{"compound": "bare (0001) face of ruthenium", "system": "reaction Ru(tmm)(CO)3 → Ru(tmm)(CO)2* + CO* (Ru(tmm)(CO)3 = tricarbonyl(trimethylenemethane)ruthenium) at a full inhibitor layer of butanal (bound by butanal → C4H7O* + ½ H2; 3.8 per nm²), in-plane cell area 1.57 nm², pressure of the gas 10 Pa", "method": "transition-state theory on optB88-vdW//r2SCAN+rVV10", "remark": "not checked against measurements; from a constrained structure, not a true saddle; the inhibitors move aside, over an unknown barrier; the top may be a constrained point on the way into the layer; with estimated vibrations", "log10 of the net rate per site in s⁻¹, ignoring competing reactions (150 °C)": -15.0, "log10 of the net rate per site in s⁻¹, ignoring competing reactions (250 °C)": -12.4, "log10 of the net rate per site in s⁻¹, ignoring competing reactions (350 °C)": -10.6}
{"compound": "a-SiO2 with a surface OH coverage of 4.1 per nm²", "system": "reaction O-H* + Ru(acac)3 → O-Ru(acac)2* + Hacac (Ru(acac)3 = tris(acetylacetonato)ruthenium) at a full inhibitor layer of (dimethylamino)trimethylsilane (bound by SiMe3(NMe2) + H* → SiC3H9* + C2H7N; 2.8 per nm²), in-plane cell area 1.45 nm², pressure of the gas 10 Pa", "method": "transition-state theory on HSE06-D3(BJ)//r2SCAN+rVV10", "remark": "not checked against measurements; crowded by its periodic images; from a constrained structure, not a true saddle; one patch of a glass that a learned potential made; the final products' energy is unknown; the slab has a lower form; with estimated vibrations", "log10 of the net rate per site in s⁻¹, ignoring competing reactions (150 °C)": -42.6, "log10 of the net rate per site in s⁻¹, ignoring competing reactions (250 °C)": -35.4, "log10 of the net rate per site in s⁻¹, ignoring competing reactions (350 °C)": -30.5}
{"compound": "amorphous Si3N4 with 4.3×10¹⁴ cm⁻² NH2 and 4.3×10¹⁴ cm⁻² NH", "system": "reaction [C4H10O3Si]H* + HfCl4 → [C4H10O3Si]HfCl3* + HCl at a full inhibitor layer of butyltrihydroxysilane (bound by Si(nBu)(OH)3 + NH2* → SiC4H11O3* + NH3; 3.4 per nm²), less one molecule per cell,, in-plane cell area 1.16 nm², pressure of the gas 10 Pa", "method": "transition-state theory on r2SCAN+rVV10", "remark": "not checked against measurements; its edge-sharing tetrahedra may be unusually reactive; no saddle was found; one patch of a glass that a learned potential made; the products lie above the transition state; the reference layer relaxed to a lower form; the slab has a lower form; with estimated vibrations", "log10 of the net rate per site in s⁻¹, ignoring competing reactions (150 °C)": 2.1, "log10 of the net rate per site in s⁻¹, ignoring competing reactions (250 °C)": 4.0, "log10 of the net rate per site in s⁻¹, ignoring competing reactions (350 °C)": 4.1}
{"compound": "amorphous HfO2 with 6.7 OH per nm²", "system": "reaction O-H* + Hf(NMe2)4 → O-Hf(NMe2)3* + HNMe2 (Hf(NMe2)4 = tetrakis(dimethylamido)hafnium) at a full inhibitor layer of iodoethane (bound by EtI → C2H5* + I*; 1.7 per nm²), 1.19 nm² cell, gas at 10 Pa", "method": "transition-state theory on r2SCAN+rVV10", "remark": "not checked against measurements; crowded by its periodic images; one patch of a glass that a learned potential made; other bonds change too; with estimated vibrations", "log10 of the net rate per site in s⁻¹, ignoring competing reactions (150 °C)": 4.1, "log10 of the net rate per site in s⁻¹, ignoring competing reactions (250 °C)": 4.1, "log10 of the net rate per site in s⁻¹, ignoring competing reactions (350 °C)": 4.0}
{"compound": "bare (110) face of tungsten", "system": "reaction Hf(MeCp)2Me(OMe) → C14H19HfO* + H* (by C-H scission; Hf(MeCp)2Me(OMe) = methoxo(methyl)bis(methylcyclopentadienyl)hafnium) at a full inhibitor layer of acetylacetone (enol) (bound by Hacac → C5H7O2* + ½ H2; 2.7 per nm²), in-plane cell area 1.48 nm², pressure of the gas 10 Pa", "method": "transition-state theory on r2SCAN+rVV10", "remark": "not checked against measurements; an unconfirmed saddle; assumes that the H is carried off; with estimated vibrations", "log10 of the net rate per site in s⁻¹, ignoring competing reactions (150 °C)": -13.7, "log10 of the net rate per site in s⁻¹, ignoring competing reactions (250 °C)": -11.9, "log10 of the net rate per site in s⁻¹, ignoring competing reactions (350 °C)": -10.7}
{"compound": "a-Al2O3 with a surface OH coverage of 7.2 per nm²", "system": "reaction O-[C4H12NSi]* + WCl5 → O-WCl4* + [C4H12NSi]Cl at a full inhibitor layer of bis(dimethylamino)dimethylsilane (bound by SiMe2(NMe2)2 + H* → SiC4H12N* + C2H7N; 1.8 per nm²), less one molecule per cell,, in-plane cell area 1.11 nm², pressure of the gas 10 Pa", "method": "transition-state theory on HSE06-D3(BJ)//r2SCAN+rVV10", "remark": "not checked against measurements; an unconfirmed saddle; one patch of a glass that a learned potential made; other bonds change too; the slab has a lower form; with estimated vibrations", "log10 of the net rate per site in s⁻¹, ignoring competing reactions (250 °C)": 3.0, "log10 of the net rate per site in s⁻¹, ignoring competing reactions (400 °C)": 4.0, "log10 of the net rate per site in s⁻¹, ignoring competing reactions (550 °C)": 3.9}